1. monoclinic BeSiAsP (010) (Cc): r2SCAN+rVV10 E_surf 1.24 J/m^2
2. monoclinic Nb₂CuSi₂ (311̄) (C2/m): r2SCAN+rVV10 E_surf 2.13 J/m^2
3. inverse spinel NiFe₂O₄ (110) (Imma): r2SCAN+U E_surf 1.52 J/m^2
4. Ta₃AlC₂ MAX phase (202̄1): r²SCAN E_surf 2.47 J/m^2